Computed values

PtHg4Cl2 in I4/mmm, tetragonal was studied in r²SCAN+rVV10, where its nearest neighbours (Hg–Cl) equals 2.46 Å and its nearest neighbours (Pt–Hg) equals 2.57 Å.

Sr6TiIr2O12 in C2/m, monoclinic was studied in r2SCAN, where its nearest neighbours (Ti–O) equals 1.93 Å, its nearest neighbours (Ir–O) equals 1.96 Å and its nearest neighbours (Sr–O) equals 2.42 Å.

Within r²SCAN+U, MgNi2SbO6 in R3 is found to have a nearest neighbours (Sb–O) of 1.97 Å, a nearest neighbours (Ni–O) of 1.98 Å and a nearest neighbours (Mg–O) of 2.03 Å.

Within r²SCAN+rVV10, C14H13NO2 in P-1 is found to have a nearest neighbours (H–O) of 1.01 Å, a nearest neighbours (H–N) of 1.02 Å, a nearest neighbours (C–H) of 1.08 Å, a nearest neighbours (C–O) of 1.25 Å, a nearest neighbours (C–N) of 1.37 Å and a nearest neighbours (C–C) of 1.38 Å.

CmZrO4 in R-3m, rhombohedral was studied in r2SCAN, where its nearest neighbours (Zr–O) equals 2.15 Å and its nearest neighbours (Cm–O) equals 2.31 Å.

Co4GaS8 in F-43m, cubic was studied in r2SCAN, where its nearest neighbours (Co–S) equals 2.21 Å and its nearest neighbours (Ga–S) equals 2.28 Å.

Within r²SCAN+U, RbNp2Cl11 in Ibam, orthorhombic is found to have a nearest neighbours (Np–Cl) of 2.47 Å and a nearest neighbours (Rb–Cl) of 3.48 Å.

V2Ir9Cu in P4/mmm, tetragonal was studied in r2SCAN, where its nearest neighbours (V–Ir) equals 2.60 Å, its nearest neighbours (Ir–Ir) equals 2.67 Å and its nearest neighbours (Ir–Cu) equals 2.69 Å.